DFT results

Within DFT-r2SCAN, Al3Sc [No. 221] (L12 phase, uniaxially strained perpendicular to the (110) planes, in-plane lattice constrained) is found to have a true tensile stress at 1.2% strain of 2.38 GPa, a true tensile stress at 3% strain of 5.41 GPa, a true tensile stress at 6% strain of 9.04 GPa, a true tensile stress at 9% strain of 11.0 GPa, a true tensile stress at 12% strain of 12.1 GPa and a true tensile stress at 15% strain of 13.2 GPa. Within transition-state theory with Eckart tunneling on PBE0-D3(BJ)//ωB97X-D3(BJ), the gas-phase ligand exchange NbH3Cp2 + Zn(C2H5)2 → NbH2(C2H5)Cp2 + ZnH(C2H5) (remark: not checked against measurements) is found to have a log10 of the bimolecular rate constant in cm³/(molecule·s) at 100 °C (high-pressure limit) of -33.5, a log10 of the bimolecular rate constant in cm³/(molecule·s) at 200 °C (high-pressure limit) of -29.7, a log10 of the bimolecular rate constant in cm³/(molecule·s) at 300 °C (high-pressure limit) of -27.2 and a log10 of the bimolecular rate constant in cm³/(molecule·s) at 400 °C (high-pressure limit) of -25.4. Within PBEsol on r²SCAN+rVV10 geometries, a freestanding (111)-oriented Hf0.5Zr0.5O2 thin film 6 cation layers thick, cut from the ferroelectric orthorhombic Pca2_1 phase (polar axis c, Hf and Zr in alternate planes, 1×2 cell, with 2 × (OH⁻ added on the positive face and H⁺ added on the negative face), doped with 1 Si for Hf per 91 Å² cell, dopants in the middle layers) (remark: not checked against measurements) is found to have a reaction energy for Si doping from alpha-cristobalite, expelling monoclinic-phase HfO2 of 2.021 eV per Si. Within DFT-HSE06, interstitial Ni in zinc-blende InSb [F-43m] (remark: this charge state isn't settled) is found to have a nearest-neighbour Ni–Sb distance, charge state +1 of 2.66 Å.